Calculated properties

compound; symmetry; system; theory; ionization potential [eV]
CdMgSSe(11-20) slab; P3m1, trigonal; 4.2 Å thick film; DFT-PBE; 6.39
BiAsSeTe2; R3m; sheet, 1 layer; optB86b-vdW; 5.29